Calculated properties

| Compound | System | Theory | Remark | Result |
|---|---|---|---|---|
| reaction Ru(cymene)(tmm)* + O* → Ru(tmm)* + cyclo[C(CH(CH3)2)CH(O)CHC(CH3)CHCH]* on Ru(0001) | cymene: p-cymene, tmm: trimethylenemethane | r2SCAN+rVV10//rev-vdW-DF2 | the same calculation in rev-vdW-DF2 missed its lab check; the path may rise further; only an estimate, as no saddle converged | activation energy relative to the separately adsorbed reactants 2.67 eV |
| H-free amorphous silicon oxycarbide with 9 at.% C (Si42C10O64 model) | one CO molecule, at the bottleneck of one cell, ring of 10 Si, 1 C and 9 O atoms, centered 2.35 Å from the nearest atom of the unperturbed glass, shortest contact C–O 2.55 Å | PBE0-D3(BJ) on r2SCAN+rVV10 geometries | not checked against measurements; the glass is a bond-switching model; for the intact gas, which may also react with the glass | overall permeation barrier along the optimal minimum-energy path (MEP) through the glass, referenced to the isolated gas species 0.49 eV; ETS − E_min for diffusion (TS: highest point of the easiest path through the glass, min: lowest-energy site) 0.84 eV |
| the aqueous cleavage of the Si-N bond of Si(OH)-NH at a corner of the cage Si4(NH)6, whose other corners bear H (a cluster model of silicon nitride) by OH⁻ | 3 further explicit waters, etchant at 1 mol/L, associative path | LC-ωPBE-D3(BJ)/SMD//B3LYP-D4 | this method missed its lab check; ωB97M-V's Si-N barriers are far below those from measured etch rates | Gibbs free energy barrier at 25 °C (largest rise from the reactants or any preceding minimum) 58.3 kJ mol⁻¹; log10(k_Eyring/s⁻¹) per bond at 25 °C with 1 mol/L etchant 2.6 |
| amorphous HfO2 with a surface OH density of 6.7 nm⁻² | O atom (bonded to C and Si; O-C 1.42 Å, O-Si 1.64 Å) of intact adsorbed Si(OEt)4, at a coverage of 0.84/nm² | r2SCAN+rVV10 | one small patch, and a learned potential made the glass; a bond of the surface opens | height h above the top non-H atom of the adsorbate-free slab 0.6 Å |
| elementary step C2H6* → 2CH3* on the Cu(111) surface | - | harmonic transition-state theory on rev-vdW-DF2 | this method missed its lab check on barriers | log10 k_fwd (s⁻¹) at 200 °C -17.9; log10 k_fwd (s⁻¹) at 300 °C -12.8; log10 k_fwd (s⁻¹) at 400 °C -9.2; log10 kb (s⁻¹ per site, unit coverages) at 300 °C -2.3; log10 of the reaction probability per gas-surface collision at 300 °C -24.7 |
| amorphous InGaZnO_x (In/Ga/Zn molar ratio 5/1/6) | O atom (bonded to 3 In and 1 Zn at 2.01 to 2.32 Å), defect-free quenched configuration #4 | r2SCAN with semicore states | such values missed their lab check; a learned potential made the glass | nuclear quadrupole coupling constant C_Q of ¹⁷O 3.81 MHz |
| a free-standing (111) film of 5 cation layers cut from monoclinic (P21/c) Hf0.5Zr0.5O2 | Hf and Zr in alternate planes, with 5 H2O taken up on each face per 49 Å² cell | r2SCAN+rVV10 | not checked against measurements; some molecules are loosely bound and turn easily; sensitive to the arrangement of H | average M–O_3c bond length at the lower-vacuum-level surface 2.11 Å; average QTAIM atomic charge of O coordinated to 3 cations at the surface with the lower vacuum level -1.31 e; average M–O_4c bond length at the lower-vacuum-level surface 2.18 Å; average QTAIM atomic charge of O coordinated to 4 cations at the surface with the lower vacuum level -1.35 e; mean d(cation–OH) for OH bonded to 1 cation on the face with lower E_vac 2.17 Å; average net Bader charge of OH with 1 cation neighbor at the lower-vacuum-level surface -0.70 e |
| lone ruthenium atom on a free-standing one-layer 1H-NbS2 membrane with one missing S atom in the top face | - | r2SCAN+rVV10 on rev-vdW-DF2 geometries | not checked against measurements; a trap on the path costs more to leave; from below, a trap on the path costs more to leave; noisy, as this method makes the sheet falsely magnetic | through-sheet diffusion barrier from above, starting at the landing site 1.78 eV; permeation barrier through the sheet from the lower side, relative to the adsorption site where the atom lands 1.71 eV |